Simulation summary

At the HSE06 (partly with r²SCAN force constants) + Boltzmann transport (3- and 4-phonon and isotope scattering) level, ZnO (calculated under the RTA at a temperature of 300 K) shows a phonon frequency at 10% cumulative lattice thermal conductivity of 0.82 THz, a phonon frequency at 50% cumulative lattice thermal conductivity of 2.2 THz and a phonon frequency at 90% cumulative lattice thermal conductivity of 4.8 THz. According to PBEsol, polar orthorhombic (Pca21) Hf0.5Zr0.5O2 with Tm on 18.8% of the cation sites and compensating vacancies on 4.69% of the O sites (stress-free, one quasi-random Hf13Zr13Tm6O61 cell) (remark: not checked against measurements; the polar phase is strongly distorted) has a tr(ε_∞)/3 of 5.07. At the r²SCAN molecular dynamics level, one impact of a neutral 25 eV Ar atom on bare (100) face of Si0.5Ge0.5 reconstructed into a p(2×2) pattern of tilted dimers (normally incident, aimed 0.80 Å from a top-layer Ge atom and 1.81 Å from one 1.5 Å deep, substrate temperature 0 K, depths relative to the highest substrate atom, negative above it) (remark: one trajectory, not a mean) shows an increase in potential energy at t = 1.2 fs of 0.01 eV, an increase in potential energy at t = 7.1 fs of 0.13 eV, an increase in potential energy at t = 13.1 fs of 0.87 eV, an increase in potential energy at t = 19.2 fs of 3.75 eV, an increase in potential energy at t = 26.2 fs of 11.26 eV and an increase in potential energy at t = 28 fs of 11.71 eV. At the HSE06 ΔSCF on r²SCAN geometries level, an O atom (neighbours Ga at 1.91 Å (which has 4 O), Zn at 1.94 Å (3 O), Zn at 2.02 Å (3 O), Zn at 2.21 Å (6 O); 3.03 Å from the defect) at an O vacancy (charge 0; the missing O was bonded to 1 In, 1 Ga and 2 Zn; nearest metals Ga at 1.5 Å, In at 1.9 Å, Zn at 2.2 Å, Zn at 2.5 Å and In at 3.5 Å) in amorphous InGaZnO4 (cooled at 270 K/ps) (remark: not checked against measurements; a learned potential made the glass) shows an O 1s core-level binding energy shift relative to the O average in the defect-free film of 0.53 eV. At the r²SCAN+rVV10 level, polar orthorhombic (Pca21) Hf0.5Zr0.5O2 with Lu on 12.5% of the cation sites and Ta on 12.5% of the cation sites (stress-free, one Hf12Zr12Lu4Ta4O64 SQS, homogeneous ferroelectric reversal along the tetragonal-mediated path) shows a V/N_cation at the transition state of 33.75 Å³ and a theoretical bandgap (at the transition state) of 4.13 eV. At the RPBE//r²SCAN+rVV10 level, the reaction Sb(CH3)3(g) → Sb(CH3)2* + CH3* (dissociative adsorption) at two bonded surface atoms (bare Si and bare Si) on otherwise H-passivated Si(110) surface (lateral cell area of 1.25 nm²) (remark: not checked against measurements) shows an energy of adsorption before reaction, with negative values for bound states of -0.32 eV and an energy change on going from the separated reactants to the product of -1.46 eV. At the B2GP-PLYP-D3(BJ)//ωB97X-D3(BJ) level, gaseous PtO3 (name: platinum trioxide) (remark: not checked against measurements; the double hybrid and the other functionals disagree) shows a vertical ionisation energy (VIE) of 11.94 eV. At the r²SCAN+rVV10 level, t-phase ZrO2 (space group P42/nmc) with 6.25 cation% Sc and 6.25 cation% Nb (cell and ions relaxed to zero stress, single Zr28Sc2Nb2O64 SQS cell) (remark: this method missed its lab check) shows a ⟨ε^S⟩, static relative permittivity of 52.2, a minimum principal static dielectric constant (clamped, constant strain) of 18.7, a median principal value of the static relative permittivity tensor, constant strain of 68.5 and an ε_max^S (static, largest principal value) of 69.5. At the PBE0-D3(BJ)//ωB97X-D3(BJ) level, dissociative electron attachment to gas-phase AlF(OH) forming OH⁻ and AlF (remark: not checked against measurements) shows a thermochemical onset at 0 K of 1.72 eV. According to r2SCAN, O-site vacancy in 1:2 In:Ga amorphous oxide (cation atomic ratio) (averaged over samples, E_F at the CBM, relative to ½O2) (remark: a learned potential made the glass; not checked against measurements) has an E_f at the most stable site (q = +2) of 2.19 eV and an E_f at the most stable site (q = 0) of 2.84 eV. At the PBE0-D3(BJ)//ωB97X-D3(BJ) level, the gas-phase dissociative electron attachment e⁻ + WO2Me → W(O)Me⁻ + O (remark: not checked against measurements) shows a thermochemical onset at 0 K of 6.09 eV. According to ωB97M-V/SMD//B3LYP-D4, the aqueous cleavage of the Si-H bond of Si(SiH3)(PH2)(OH)-H (a cluster model of silicon with phosphorus) by HF2⁻ (3 additional explicit water molecules, 1 M etchant, associative mechanism) (remark: this method missed its lab check) has a Gibbs free energy barrier at 25 °C (largest rise from the reactants or any preceding minimum) of 57.1 kJ/mol, a log10 of the reaction rate per bond in 1/s from the Eyring equation at 25 °C with 1 M etchant of 2.8 and a log10 of the dilute-limit bimolecular TST rate constant per bond in M⁻¹ s⁻¹ at 25 °C of 2.8.